DFT results

ilmenite-type MnGeO3 in R-3 by r2SCAN+rVV10 => computed bandgap 1.9 eV